Simulation summary

r2SCAN gives trigonal NbWCN [P3m1, #156] a ΔHf of -0.7 eV per atom.
r2SCAN predicts that trigonal Hf2ZrC2N [P3m1, #156] has a ΔHf of -1.4 eV per atom.